Calculated properties

[r2SCAN] Nb4VMn5 in P4/mmm: plasma frequency = 3.23 eV, rms Fermi velocity = 3.12 ×10⁵ m/s, resistivity times mean free path = 17.3 ×10⁻¹⁶ Ω m², lowest plasma frequency = 1.45 eV, highest plasma frequency = 3.82 eV, resistivity times mean free path along best axis = 12.5 ×10⁻¹⁶ Ω m²
[r2SCAN] Mg2NiZn2 in Ibam, no. 72: plasma frequency = 4.70 eV, rms Fermi velocity = 6.99 ×10⁵ m/s, resistivity times mean free path = 17.1 ×10⁻¹⁶ Ω m², lowest plasma frequency = 3.88 eV, highest plasma frequency = 5.87 eV, resistivity times mean free path along best axis = 11.4 ×10⁻¹⁶ Ω m²
[r2SCAN] TaNb12Al3 in Pmmm, no. 47: plasma frequency = 2.95 eV, rms Fermi velocity = 2.33 ×10⁵ m/s, resistivity times mean free path = 14.4 ×10⁻¹⁶ Ω m², lowest plasma frequency = 2.86 eV, highest plasma frequency = 3.08 eV, resistivity times mean free path along best axis = 13.3 ×10⁻¹⁶ Ω m²
[r2SCAN] Ti2Mo2C3 in C2/m, no. 12: plasma frequency = 4.08 eV, rms Fermi velocity = 3.99 ×10⁵ m/s, resistivity times mean free path = 12.6 ×10⁻¹⁶ Ω m², lowest plasma frequency = 3.81 eV, highest plasma frequency = 4.36 eV, resistivity times mean free path along best axis = 11.7 ×10⁻¹⁶ Ω m²
[r2SCAN] Ba2CuAu3 in Fmmm: plasma frequency = 3.75 eV, rms Fermi velocity = 6.99 ×10⁵ m/s, resistivity times mean free path = 25.6 ×10⁻¹⁶ Ω m², lowest plasma frequency = 3.09 eV, highest plasma frequency = 4.14 eV, resistivity times mean free path along best axis = 21.5 ×10⁻¹⁶ Ω m²
[r2SCAN] Tb4Fe3B6 in C2/m, no. 12: plasma frequency = 1.41 eV, rms Fermi velocity = 1.94 ×10⁵ m/s, resistivity times mean free path = 50.7 ×10⁻¹⁶ Ω m², lowest plasma frequency = 1.20 eV, highest plasma frequency = 1.70 eV, resistivity times mean free path along best axis = 35.4 ×10⁻¹⁶ Ω m²
[r2SCAN] MgZr4Ru5 in P4/mmm: plasma frequency = 4.82 eV, rms Fermi velocity = 6.42 ×10⁵ m/s, resistivity times mean free path = 14.7 ×10⁻¹⁶ Ω m², lowest plasma frequency = 4.45 eV, highest plasma frequency = 4.99 eV, resistivity times mean free path along best axis = 13.8 ×10⁻¹⁶ Ω m²
[r2SCAN] Pd2PtGa2 in Cmc21, no. 36: plasma frequency = 4.42 eV, rms Fermi velocity = 6.00 ×10⁵ m/s, resistivity times mean free path = 16.3 ×10⁻¹⁶ Ω m², lowest plasma frequency = 4.01 eV, highest plasma frequency = 4.86 eV, resistivity times mean free path along best axis = 13.9 ×10⁻¹⁶ Ω m²
[r2SCAN] NbVMo2 in Fm-3m: plasma frequency = 7.80 eV, rms Fermi velocity = 7.79 ×10⁵ m/s, resistivity times mean free path = 6.53 ×10⁻¹⁶ Ω m²
[r2SCAN] Ti6RhGe2 in P-62m, no. 189: plasma frequency = 2.29 eV, rms Fermi velocity = 2.45 ×10⁵ m/s, resistivity times mean free path = 25.1 ×10⁻¹⁶ Ω m², lowest plasma frequency = 1.74 eV, highest plasma frequency = 3.12 eV, resistivity times mean free path along best axis = 14.6 ×10⁻¹⁶ Ω m²
[r2SCAN] Sc5Co4Au in P4/mmm, no. 123: plasma frequency = 3.37 eV, rms Fermi velocity = 4.37 ×10⁵ m/s, resistivity times mean free path = 21.5 ×10⁻¹⁶ Ω m², lowest plasma frequency = 1.29 eV, highest plasma frequency = 4.02 eV, resistivity times mean free path along best axis = 15.8 ×10⁻¹⁶ Ω m²
[r2SCAN] MgZrCr in P4/nmm, no. 129: plasma frequency = 3.74 eV, rms Fermi velocity = 4.51 ×10⁵ m/s, resistivity times mean free path = 18.0 ×10⁻¹⁶ Ω m², lowest plasma frequency = 0.78 eV, highest plasma frequency = 4.55 eV, resistivity times mean free path along best axis = 12.3 ×10⁻¹⁶ Ω m²